First-principles data

crystal	symmetry	case	method	remark	result
Mg2SSe	Pmmn	(100)-oriented surface, 5.6 Å thick film	PBEsol	-	electron affinity (EA) 4.24 eV
Cd3Zn3S4Te2	Cm	neutral vacancy on the cadmium sublattice (site 3 of 3), 36 atoms per supercell, pure elements as reference	PBEsol	-	energy of formation 2.80 eV
Pt2Ag	P3	neutral vacancy on the silver sublattice (next to 5 Ag and 7 Pt), 36 atoms/cell	optB88-vdW	-	density of electronic states g(E) within roughly 0.4 eV on either side of the Fermi level 0.879 states/eV per atom
Al7P4SbAs2	P1	-	PBEsol	-	ε_∞ (isotropic average) 9.371; orientationally averaged refractive index in the long-wavelength limit 3.061
IrInO4	P2_1/c	(001)-oriented surface, 5.2 Å thick film	r2SCAN+SOC	-	ionisation energy 6.03 eV
Ba2PtAuAl4	Amm2	(010)-oriented surface, 10.7 Å thick film	r2SCAN	-	density of electronic states g(E) within roughly 0.2 eV on either side of the Fermi level 0.530 states/eV per atom
TaNi2Al3	P4/mmm	-	SCAN	-	theoretical bandgap energy 0.00 eV
ZrTi2Nb6	C2/m	(100)-oriented surface, 9.6 Å thick film	WC	doubtful: it includes the strain energy of another functional's geometry	surface energy per unit area 2.66 J m⁻²
TiCo3	I4/mmm	(100) surface, 3.6 Å film	WC	doubtful	density of electronic states g(E) within roughly 0.2 eV on either side of the Fermi level 1.546 states/eV per atom; spin polarization around the Fermi energy -48.70 %; highest spin magnetic moment among all atomic sites 1.183 μ_B
V2WSi2	P4/mbm	(100)-oriented surface, 16.1 Å thick film	LDA	doubtful: it includes the strain energy of another functional's geometry	surface energy per unit area 2.83 J m⁻²
Co3AuSb12	R-3	-	r2SCAN	-	density of electronic states g(E) within roughly 0.4 eV on either side of the Fermi level 0.419 states/eV per atom
RhCo	I4_1/amd	(100)-oriented surface, 5.4 Å thick film	PBEsol	-	electron work function 4.97 eV